Ba0.5Pb0.5HfO3/LaScO3 on LaScO3(001)
functional: a dielectric-dependent hybrid+SOC
VBO (Ba0.5Pb0.5HfO3 relative to LaScO3): 0.492 eV
calculated band gap of Ba0.5Pb0.5HfO3: 3.998 eV
calculated band gap of LaScO3: 6.168 eV

Cu3Au(111) in contact with HfO2(210) (polar orthorhombic hafnia structure)
functional: r2SCAN+rVV10
separation between the metal and substrate slabs: 1.99 Å

RuAl(110) in contact with LaAlO3(11−20) (rhombohedral perovskite structure)
functional: r2SCAN+rVV10
remark: this method failed a lab check: a work of adhesion's change between two substrates
W_sep: 1.65 J m⁻²
effective work of adhesion min(W_sep, 2γ_metal): 1.65 J m⁻²
wetting angle θ: 113 deg

LaMg2(110) [Fd-3m] on Bi4Ge3O12(110) [I-43d]
functional: r2SCAN+rVV10
shortest nearest-neighbor distance across the interface: 1.94 Å
interface dipole potential: -0.13 eV

largely disordered Pb3Ti on a-ZrO2
functional: DFT-r2SCAN
remark: a learned potential made the glass; this method failed its lab check
WF_eff: 3.977 eV

Sb(0001) [R-3m] on VIr3(110) [Pm-3m]
functional: r2SCAN+rVV10
W_sep: 3.25 J m⁻²
shortest nearest-neighbor distance across the interface: 2.66 Å
contact potential difference Φ(Sb) − Φ(VIr3): -0.43 eV

Fm-3m MgO(100) on Immm Rb2PtS2(011)
functional: r2SCAN+rVV10 with HSE06 band edges
VBO (MgO relative to Rb2PtS2): -2.21 eV
CBO (MgO relative to Rb2PtS2): 2.07 eV

largely disordered LaW on a-Al2O3, interfacial oxygen 4.5 nm⁻²
functional: r2SCAN with HSE06 band edges
remark: a learned potential made the glass; doubtful
p-SBH: 5.416 eV

Ag2SeO4(001) [Fddd] on Na3OCl(100) [Pm-3m]
functional: r2SCAN+rVV10
W_sep: 1.18 J m⁻²
shortest nearest-neighbor distance across the interface: 1.84 Å
interface dipole potential: 1.22 eV

Mg3La contact to 4H-SiC(000-1)
functional: DFT-r2SCAN
γ_int: 1.06 J m⁻²

ZrSi2 on Si(110), with segregated Ca
functional: r2SCAN with HSE06 band edges
remark: this method failed its lab check
n-SBH: 0.56 eV
p-SBH: 0.56 eV

Pd(111) in contact with Mo2N(001) (anti-anatase structure)
functional: r2SCAN+rVV10
separation between the metal and substrate slabs: 2.22 Å